Crystal; Symmetry; Case; Method; Remark; Electron effective mass [electron masses]; experiment
rhombohedral Bi2SbGaS6; R3m, No. 160; -; HSE06+D3(BJ); -; 0.27; -
monoclinic C6HCl2N3O6; C2, No. 5; at a pressure of 1.5 GPa; HSE06+D3; doubtful; 3.82; -
ZnSe; P42/mnm; +0.75% biaxial strain in the (100) plane; r2SCAN; -; 0.14; unstrained ZnSe (F-43m): electron mass = 0.14 m_e (298 K)
Sc6WO12; R-3; -; PBEsol; doubtful; 4.04; -
rhombohedral TiSi4C5; R3m, No. 160; -1% axial strain in the [1-100] direction; PBEsol; -; 0.52; -
orthorhombic Al2PAs; Pmn21, No. 31; +2.4% axial strain in the [010] direction; HSE06; -; 0.31; -
triclinic Ba2Au4Sn2SeS5Te2; P1, No. 1; at the lattice parameters of Ba2Ag4Sn2SeS5Te2; HLE16; doubtful; 1.08; -
YLuLa2O6; P-3m1; -; LDA; -; 0.47; -
orthorhombic PbCd4Se5; Imm2, No. 44; -4.5% strain along the [001] axis, no transverse cell relaxation; TM; -; 0.65; -
tetragonal sodium metaniobate; P4mm, No. 99; shear strain of +5.4% between the [001] and [110] directions; LDA; -; 0.46; -
triclinic C9Fe3O9Te2; P-1, No. 2; at a pressure of 1 GPa; r2SCAN+rVV10+SOC; doubtful; 4.17; -
tetragonal LaLuAl2O6; P4/mmm, No. 123; at a pressure of 12 GPa; PBEsol; -; 0.47; -
monoclinic SrMg2Ti2O7; Cm, No. 8; Cm configuration, 50% heteroatomic pairs; r2SCAN; doubtful; 1.23; -
triclinic C17H15NO4; P1, No. 1; -; HSE06+D3(BJ); -; 4.02; -
La2LuScO6; P-6m2; -; r2SCAN; -; 0.55; -
K2ZnCl2Br2; I4/mmm; -; PBEsol; -; 0.46; -
trigonal LiGeBiTe3; P3m1, No. 156; -; LDA; doubtful; 0.24; -
tetragonal ZnLuAlSe4; I-4, No. 82; -; BEEF-vdW; -; 0.38; -
CsB3S5; P1; +3% uniaxial strain along [100], other dimensions held; optB88-vdW; -; 1.29; -
orthorhombic Al2STe2; Imm2, No. 44; -; optB88-vdW; -; 0.42; -
triclinic C26H8Br2F14N2O4; P-1, No. 2; -; optB88-vdW; doubtful; 1.86; -
tetragonal Cs2GeI4; I4/mmm, No. 139; -; r2SCAN; -; 0.16; -
trigonal In4GaScN6; P3, No. 143; -; LAK; -; 0.19; -
monoclinic SrGe2I6; C2/m, No. 12; +2% equibiaxial strain in (001); r2SCAN; -; 0.54; -